Calculated properties

- eta2-AlCu, biaxially strained by +0.75% in the (001) plane: PET-OMat-S (machine-learned potential) strain energy 1.026 meV atom⁻¹, avg. in-plane stress (+ = tension) 1.546 GPa
- Na2CuAsO4 [No. 1]: MACE-MPA-0 (machine-learned potential) (remark: doubtful) lowest zone-center optical phonon frequency (negative if imaginary) 51.34 cm-1
- Ga4PAsBiSb [No. 6]: r2SCAN mean atomic volume 25.8 Å³ per atom
- Nb2Hf2C3 [R3m]: r2SCAN density ρ 10.34 g/cm^3, average nearest-neighbor distance 2.221 angstrom, unit-cell edge length a 3.230 angstrom, lattice constant c 30.86 angstrom, mean first-shell distance ⟨R⟩ for the Nb site 2.234 angstrom
- In3NP2 [No. 156], biaxially strained by +1.6% in the (0001) plane: r2SCAN mean atomic volume 22.7 Å³ per atom
- Na2BeGeP2 [No. 156], fixed Na2BeGeAs2 cell: HSE06 calculated bandgap 1.65 eV
- Na3Sc3Ga2N6 [No. 174], biaxially strained by +1.6% in the (0001) plane: HSE06 calculated bandgap 0.79 eV
- Se [C2/c], at 4 GPa: TASK directional harmonic mean hole mass ⟨1/mh*⟩⁻¹ 0.499 m_e [lab value: Se (trigonal, P3121) at ambient pressure: hole mass 1.4 m_e (density-of-states)]
- K2PbMnV2O8 [No. 164]: r2SCAN maximum atom-resolved spin moment 4.458 Bohr magnetons
- ordered In0.5Ga0.5P0.25Sb0.75 [No. 156], (0001) in-plane biaxial strain of -2.4%, no out-of-plane cell relaxation: PBEsol strain energy 12.97 meV atom⁻¹, avg. in-plane stress (+ = tension) -2.977 GPa
- C6H10INO2 [No. 2], at 4 gigapascals: rVV10 directional harmonic mean hole mass ⟨1/mh*⟩⁻¹ 2.279 m_e
- rosiaite-type NiSb2O6 [P-31m]: PBEsol+SOC magnetic moment per atom 0.22 μB/atom